DFT results

formula	space group	system	experiment	theory	remark	surface formation energy [J m-2]
stishovite (SiO2)	#136	(110) slab, 12.0 Å thick layer	SiO2 (amorphous): mean surface energy 0.259 J/m² (296 K, surface in air, HF solution calorimetry)	DFT (PBE)	-	1.00
Nb2AsP	Imm2	(010) surface, 8.5 Å film	-	WC	doubtful: it includes the strain energy of another functional's geometry	2.78